Task: estimate the optB88-vdW result for CdCuOS (space group P4/nmm, tetragonal) (+0.75% equibiaxial strain in (100)).
Answer: density of states within about 0.2 eV of the Fermi level 0.341 states/eV per atom, energy relative to the unstrained cell 0.351 meV/atom and mean in-plane stress, positive in tension 0.580 GPa

Q: What does r2SCAN meta-GGA give for RbK2ScCl6 (space group R-3) (+1% uniaxial strain along [11-20])?
A: The volume is 32.2 Å³/atom.

Q: What does GGA-PBEsol give for Hf3TiRh2 (space group P4/mmm)?
A: The theoretical band gap is 0.00 eV.

Task: estimate the GGA-PBEsol result for ordered In₀.₅Ga₀.₁₂₅Al₀.₃₇₅P (space group I-4m2, tetragonal).
Answer: transverse speed of sound in a polycrystal 3.136 km/s and elastic Debye temperature 367.5 K

Task: estimate the PET-OMat-S (machine-learned potential) result for Ti₅Mn₃Ge₄ (space group C2/m, monoclinic).
Answer: volume 14.9 Å³/atom

Task: estimate the GFN1-xTB (tight binding) result for ordered Ga₀.₂₅Al₀.₇₅As₀.₇₅Sb₀.₂₅ (space group Cm, monoclinic) (-0.5% equibiaxial strain in (100)) (remark: without LO-TO splitting).
Answer: top optical phonon 363 cm-1

Q: What does PET-MAD-S 1.6+D3(BJ) (machine-learned potential) give for Al₆PAs₅ (space group P3m1, trigonal) (remark: without LO-TO splitting)?
A: The top optical phonon is 447 cm-1.

Q: What does HISS give for VAg (space group P4/nmm, tetragonal) (lattice parameters set to TiAg values)?
A: The density of states within about 0.2 eV of the Fermi level is 0.352 states/eV per atom, the spin polarisation near the Fermi level is 4.56 % and the largest spin moment on one atom is 1.365 μB.

Q: What does DFT-LDA give for TaNi₂Ag (space group P4/mmm, tetragonal) (lattice parameters set to VNi₂Ag values) (remark: doubtful)?
A: The mean Fermi velocity is 4.192 10⁵ m/s.

Q: What does rVV10 give for HfPtS₃Te (space group P3m1, trigonal)?
A: The shear modulus (Hill average) is 22.73 GPa, the Young's modulus (Hill average) is 57.20 GPa, the elastic constant C11 is 124.0 GPa, the elastic constant C12 is 31.92 GPa and the elastic constant C13 is 17.60 GPa.

Task: estimate the WC result for CoIrAg (space group I4mm, tetragonal) (lattice parameters set to CoNiAg values).
Answer: theoretical band gap 0.00 eV

Task: estimate the DFT-LDA result for TlPd₅As (space group P4/mmm, tetragonal) (lattice parameters set to CdPd₅As values).
Answer: theoretical band gap 0.00 eV

Task: estimate the OFR2 result for Be₅Co (space group F-43m, cubic).
Answer: volume 8.0 Å³/atom

Task: estimate the r2SCAN meta-GGA result for Rb₂HfIBr₅ (space group I4mm, tetragonal).
Answer: volume 36.3 Å³/atom

Q: What does GGA-PBEsol give for Fe₅Al₂ (space group R-3m, rhombohedral)?
A: The bulk modulus is 180 GPa.

Task: estimate the HISS result for Zr₂PdSb₃ (space group P-4m2, tetragonal).
Answer: volume 22.1 Å³/atom

Q: What does PET-OMat-S (machine-learned potential) give for NbMo₂Si₆ (space group C222, orthorhombic)?
A: The energy of formation is -0.48 eV/atom.

Q: What does GGA-PBEsol give for Cd3Sc3As3SeS2 (space group Cm) (remark: doubtful: it relaxed to a cell whose proportions differ from the given one's by over 8%)?
A: The theoretical band gap is 1.32 eV.

Task: estimate the rSCAN result for BaPt₃Ag₂ (space group P6/mmm, hexagonal).
Answer: density of states within about 0.2 eV of the Fermi level 0.299 states/eV per atom

Task: estimate the HSE06 hybrid DFT result for FeIn₂ (space group Fmmm, orthorhombic) (lattice parameters set to FeSn₂ values).
Answer: density of states within about 0.4 eV of the Fermi level 0.330 states/eV per atom and largest spin moment on one atom 2.938 μB

Task: estimate the HSE06 hybrid DFT result for Rb₂HfBr₄I₂ (space group C2/m, monoclinic).
Answer: theoretical band gap 3.84 eV

Q: What does GGA-PBEsol give for Na2LiRhCl6 (space group R3) (-0.8% uniaxial strain along [0001])?
A: The volume is 23.4 Å³/atom.

Task: estimate the r2SCAN meta-GGA result for BeHgSn2As4 (space group I-42m).
Answer: volume 25.0 Å³/atom

Q: What does HSE06 hybrid DFT give for Sr₂RuGa (space group R3m, rhombohedral) (-1.5% equibiaxial strain in (0001))?
A: The volume is 32.4 Å³/atom.